Q: What does r²SCAN+rVV10 give for CdSe (I4/m, No. 87)?
A: The field gradient Vzz (Cd) is 8.95 ×10²¹ V/m², the field gradient's asymmetry (Cd) is 0.34, the field gradient Vzz (Se) is 6.93 ×10²¹ V/m² and the field gradient's asymmetry (Se) is 0.97.

Task: estimate the r²SCAN+U result for CaMn₂O₄Sb (C2/c, No. 15).
Answer: magnetisation 0.005 T and spin polarisation at Fermi level -3 %

Q: What does r²SCAN give for Fe6GaGe (P-6m2)?
A: The resistivity times mean free path along worst axis is 14.3 ×10⁻¹⁶ Ω m² and the spin polarisation of current is 65 %.

Q: What does r²SCAN+U give for Cl₆MgNaNp (P3̄1c, No. 163)?
A: The magnetisation is 0.19 T.

Q: What does r²SCAN give for Sc2ZrFeCu2Al3 (Amm2)?
A: The mean Bader charge (Sc) is 1.52 e, the mean Bader charge (Zr) is 1.36 e, the mean Bader charge (Fe) is -2.57 e, the mean Bader charge (Cu) is -2.05 e and the mean Bader charge (Al) is 0.76 e.

Task: estimate the r²SCAN+rVV10 result for C₈H₁₆FeN₄Na₂O₄S₂ (P2₁/c, No. 14).
Answer: mean Bader basin volume (S) 10.6 Å³

Task: estimate the r²SCAN result for MgCr2Se4 (Fd-3m).
Answer: field gradient's asymmetry (Se) 0.00

Q: What does r²SCAN give for CuFe₂Rh (I4/mmm, No. 139)?
A: The mean Bader charge (Fe) is 0.44 e, the mean Bader charge (Rh) is -0.75 e and the mean Bader charge (Cu) is -0.14 e.

Q: What does r²SCAN give for Ru₇W (P6̄m2, No. 187)?
A: The plasma frequency is 5.84 eV, the rms Fermi velocity is 4.71 ×10⁵ m/s, the resistivity times mean free path is 7.93 ×10⁻¹⁶ Ω m², the lowest plasma frequency is 5.69 eV, the highest plasma frequency is 6.11 eV and the resistivity times mean free path along best axis is 6.66 ×10⁻¹⁶ Ω m².

Q: What does r²SCAN give for Nd₂(HPO₃)₃·H₂O (P2₁/c, No. 14) (remark: 4f levels left out)?
A: The energy above hull is 27 meV/atom and the density is 3.82 g/cm³.

Task: estimate the r²SCAN result for ordered Ir₂ZnSn₀.₅Ge₀.₅ (P4/mmm, No. 123).
Answer: energy of formation -0.20 eV per atom

Task: estimate the r²SCAN result for Ga₂La₂NiPd₃ (P3m1, No. 156).
Answer: elastic constant (C11) 158 GPa, elastic constant (C12) 79.1 GPa, elastic constant (C13) 63.0 GPa, elastic constant (C33) 108 GPa, elastic constant (C44) 24.7 GPa and elastic constant (C14) 2.4 GPa